First-principles data

When single Cr atom on freestanding pristine monolayer TiS2 in the 1T phase is calculated with r2SCAN+rVV10 (remark: this method missed its lab check), the Eb at the lowest-energy site, relative to the free atom (positive = bound) is 3.27 eV, the energy of the transition state for crossing the sheet, with the free atom as zero is -1.04 eV, the relative energy of the deepest site (zero: Cr atom in its bulk) is 0.48 eV and the transition-state energy for passing through the sheet, relative to bulk Cr is 2.71 eV.

We ran PBE0-D3(BJ) on the gas-phase reaction Hf(iBu)(OMe)3 → HfH(OMe)3 + Me2C=CH2 (remark: not checked against measurements) and found that its Δ‡H at 298 K (one step) is 130.6 kJ mol⁻¹ and its molar entropy of activation for one step at 298 K and 1 bar is -7 J/(mol K).

When an O atom (bonded to 1 Ga and 3 Zn; 3.62 Å from the defect) at interstitial H (charge -1; as H on metal; nearest metals Zn at 1.6 Å, Zn at 1.7 Å, Zn at 2.7 Å, Zn at 3.0 Å and Zn at 3.0 Å) in amorphous multicomponent oxide with In, Ga and Zn cations in a mole ratio of 1:3:6 is calculated with LAK on r2SCAN geometries (remark: such values missed their lab check; a learned potential made the glass; usually not the lowest form at this charge), the ¹⁷O QCC (C_Q) is -2.97 MHz.

We ran ωB97M-V/SMD//B3LYP-D4 on the aqueous reaction CH3COOH + Ga(OH)2(AsH2)(H2O) → Ga(OH)2(OC(O)(CH3))(H2O) + AsH3 (undissociated molecules at 1 mol/L in pure water, no explicit solvent) (remark: checked against only a few measurements) and found that its ΔG_rxn at 25 °C is -17.9 kJ mol⁻¹ and its ΔE_elec of reaction is -18.3 kJ mol⁻¹.

When antipolar orthorhombic (Pbca) HfO2 with Mo on 12.5% of the cation sites and compensating vacancies on 6.25% of the cation sites (stress-free, one quasi-random Hf26Mo4O64 cell) is calculated with HSE06 on r2SCAN+rVV10 geometries (remark: not checked against measurements), the theoretical band gap (counting any defect levels) is 2.89 eV.

We ran rev-vdW-DF2//r2SCAN+rVV10 on Mo(CO)6 adsorbed on a full inhibitor layer of 1,2,4-triazole (bound by triazole + NH2* → C2H2N3* + NH3; 3.4 per nm²), less one molecule per cell, on amorphous Si3N4 surface with 4.3 NH2 nm⁻² and 4.3 NH nm⁻² (surface cell area 1.16 nm²) (remark: not checked against measurements; one patch of a glass that a learned potential made; the slab has a lower form) and found that its E_ads of the molecule (negative = bound) is -0.61 eV.

When nickel monosilicide (Pmmn, No. 59) (upper face (101), I parallel to the (101) plane and ⊥ [010], single grain, diffuse surfaces (p = 0), lattice parameters with a less than b) is calculated with r2SCAN + a Boltzmann size-effect model (remark: not checked against measurements; its bulk resistivity comes from a calculation that missed its lab check), the resistivity of a 5 nm wide square wire at 295 K is 31.7 μΩ·cm, the resistivity of a 10 nm wide square wire at 295 K is 20.0 μΩ·cm and the resistivity of a 20 nm wide square wire at 295 K is 14.0 μΩ·cm.

We ran LAK on r2SCAN geometries on substitutional Ge_(1−x)As_x (Fd-3m, x = 3.12%, [As] = 1.4×10²¹ cm⁻³) (periodically repeated neutral dopants, lattice constants fixed at the undoped r2SCAN values, no SOC, L-point conduction band edge) (remark: not checked against measurements) and found that its Fermi-surface band velocity as a fraction of the undoped band's, corrected for folding by the dopant superlattice is 0.99, its Bloch character of the unfolded band at the Fermi energy is 84 %, its contribution of arsenic orbitals to the band on the Fermi surface (FS) is 8.1 % and its fraction of the band on the replaced host atom prior to doping, at the Fermi surface is 3.1 %.